Calculated properties

Compound & Space group & System & Method & Total magnetic moment per cell [μB] & Highest spin moment of any atom [μB] \\
\hline
MnVP2O8F2 & P-1, No. 2 & Va_O× defect (site 2 of 4), 28 atoms per supercell & r2SCAN+rVV10 & 10 & 3.413 \\